DFT results

octafluorocyclobutane adsorbed on bare bixbyite Y2O3(111), coverage 0.52 per nm², intact | r2SCAN+rVV10 | shortest F(adsorbate)-Y(surface) bond length 2.74 Å | largest Δr(C–F) upon adsorption 0.021 Å